- (2×2)-O_hcp/Ru(0001) at θ_O = 0.25, surface Ru atom (bonded to 9 Ru, and to F of the adsorbate; 1.2 Å below the adsorbate-free surface's top heavy atom) beside intact adsorbed CF2, coverage 0.99 per nm²: r²SCAN on r²SCAN+rVV10 geometries (remark: at best metastable, as a reacted form is lower) Q_Bader of Ru (ground state) 0.12 e, QTAIM charge of Ru in the presence of the core hole, including the hole's charge -0.17 e